RbMnW2O8 (C2/m, monoclinic); HSE06; computed lowest direct bandgap: 3.47 eV; computed band gap including spin-orbit coupling: 3.46 eV
BaCuZnP2 (C2/m); HSE06; computed E_gap: 0.00 eV
Ca4Mg3In2 (P-3m1, trigonal); r2SCAN; Ca 3d PDOS at E_F (states/eV/Ca atom): 0.58; In 5s PDOS at E_F (states/eV/In atom): 0.027; In 5p PDOS at E_F (states/eV/In atom): 0.85
Cs3Sr2PaO6 (C2/m, monoclinic); r2SCAN; electron band mass: 0.69 mₑ
C17H16N2O5 (Cc, monoclinic); r²SCAN+rVV10; c-axis hole effective mass: 6.6 mₑ
ScZrSi2 (Amm2); r2SCAN; wavelength at the reflectance minimum: 560 nm; reflectance at the local minimum of the reflection spectrum: 44 %
MnPtSi (P-6m2); r2SCAN; magnitude of the spin contribution to the manganese magnetic moment in the presence of SOC: 3.90 μB; net spin moment μ_S from a spin-orbit calculation: 3.73 μB per formula unit
As8Se9 (R-3m, rhombohedral); r²SCAN+rVV10; shear modulus μ: 25.4 GPa; tensile modulus: 62.9 GPa; negative ratio of transverse to axial strain: 0.24; mass per unit volume: 5.56 g/cm³; incompressibility K: 32.4 GPa; universal elastic anisotropy index: 2.5